r²SCAN+rVV10 shifted to the HSE06 gap predicts that TmDyCs2Se4 [P2/m, monoclinic] has a n(0) of 2.29, an ε∞ of 5.24, a refractive index n (λ = 589 nm) of 2.43, an optical birefringence (λ → ∞) of 0.065, a double refraction for 589 nm light of 0.092 and a direct optical absorption onset E_onset at 1 μm⁻¹ of 3.31 eV.